First-principles data

- Ti3Tc2Ag in P4/mmm: r²SCAN+rVV10 calculated bandgap energy 0.00 eV